First-principles data

When the Heusler Ru2FeSi(111) surface (terminated by a half layer of Si over Ru) is calculated with r²SCAN, the surface energy per unit area is 2.96 J m-2.